Computed values

When Zn2Fe3O8 in R-3m is calculated with r2SCAN+U, the computed least direct gap is 0.60 eV. When Cu$_2$HgPdO$_4$ in C2 is calculated with r²SCAN, the density is 8.22 g/cm³ and the cohesive energy is 3.53 eV/atom.